Fe_4/β-Si$_3$N$_4$(10$\bar{1}$0) with surface NH$_2$ and NH densities of 4.5 and 4.5 nm⁻², respectively, without surface reaction
functional: GGA-PBEsol
remark: the same calculation in r2SCAN+rVV10 missed its lab check; an atom lies within the surface; rests on an intact structure that is metastable against reacting with the surface; the flat form may be barely stable, or a saddle; the flat form isn't level
energy of the heaped or upright form less the flat-lying form: -0.93 eV

bare Mo(110), one impact of a neutral 35 eV Ar atom, incident along the normal, aimed at a point 0.1 Å from the highest Mo atom, on a line that passes 0.10 Å from Mo at the top and 1.47 Å from Mo 2.1 Å below the top, slab at 0 K
functional: r2SCAN molecular dynamics
remark: not checked against measurements; a longer run might end differently; one trajectory, not a mean
number of the slab's bonds left broken: 0.00